First-principles data

K4Sn3Se8 (Ccce) | hybrid DFT (HSE06) | computed band gap: 2.41 eV
Tl₂HgSnTe₄ (I-42m, tetragonal) | r²SCAN+rVV10 | computed band gap: 0.22 eV
Ag<sub>2</sub>HgGeS<sub>4</sub> (Pc, monoclinic) | an optimally tuned hybrid with spin-orbit coupling | computed band gap: 1.75 eV
Sn<sub>3</sub>WO<sub>6</sub> (C2/c, monoclinic) | DFT (r2SCAN) | computed band gap: 1.97 eV
TbIBr<sub>2</sub> (C2/m, monoclinic) | hybrid DFT (HSE06) (remark: 4f levels left out) | computed band gap: 4.11 eV
YAlSe<sub>3</sub> (Pm, monoclinic) | hybrid DFT (HSE06) | computed band gap: 2.43 eV
Li<sub>2</sub>Cd<sub>2</sub>W<sub>2</sub>O<sub>9</sub> (P-3c1, trigonal) | hybrid DFT (HSE06) | computed band gap: 3.93 eV
CsTbCdTe3 (Cmcm) | hybrid DFT (HSE06) (remark: 4f levels left out) | computed band gap: 2.18 eV
Na<sub>2</sub>HgSiTe<sub>4</sub> (I-4, tetragonal) | r²SCAN+rVV10 | computed band gap: 1.78 eV
Bi3SbTe6 (R-3m) | HSE06+D3 | computed band gap: 0.46 eV
FeCo<sub>8</sub>Ni<sub>23</sub> (P4/mmm, tetragonal) | DFT (r2SCAN) | computed band gap: 0.00 eV
Pb<sub>2</sub>UO<sub>5</sub> (P2<sub>1</sub>/c, monoclinic) | hybrid DFT (HSE06) | computed band gap: 3.01 eV